formula & space group & system & functional & result \\
\hline
MoCoAl10 & R-3 & +1.6% biaxial strain in the (0001) plane & PBEsol & density of states within about 0.4 eV of the Fermi level 0.471 states/eV per atom; energy relative to the unstrained cell 4.162 meV/atom; mean in-plane stress, positive in tension 2.778 GPa \\
manganese(III) orthophosphate (MnPO$_{4}$) & #63 & +2% biaxial strain parallel to (001) & PBE & density of states within about 0.4 eV of the Fermi level 0.138 states/eV per atom; spin polarisation near the Fermi level 99.92 %; largest spin moment on one atom 3.682 μB; energy relative to the unstrained cell 5.807 meV/atom; mean in-plane stress, positive in tension 4.422 GPa \\
MnHgSSe & P3m1 & - & PBE & volume 26 Å³/atom \\
YSc$_{4}$InN$_{6}$ & #38 & -2.4% biaxial strain parallel to (001) & PBEsol & energy relative to the unstrained cell 11.51 meV/atom; mean in-plane stress, positive in tension -5.462 GPa \\